Computed values

4H-SiC (P63mc) with V on 2.78% of the C sites (1.3×10²¹ cm⁻³), periodic array of neutral dopants, site beside 4 Si (hexagonal), at the undoped r2SCAN lattice, site symmetry m, no spin-orbit coupling by HSE06 on r²SCAN geometries (remark: not checked against measurements; another form is close in energy, and other methods may prefer it) → calculated mean energy of the second-lowest minority-spin V d level in the gap (above the valence band edge) 1.84 eV, calculated bottom of the second-lowest minority-spin V d level in the gap (above the valence band edge) 1.72 eV, calculated top of the second-lowest minority-spin V d level in the gap (above the valence band edge) 1.89 eV, filling of the second-lowest minority-spin V d level in the gap 100 %, share on V of the second-lowest minority-spin V d level in the gap 59 %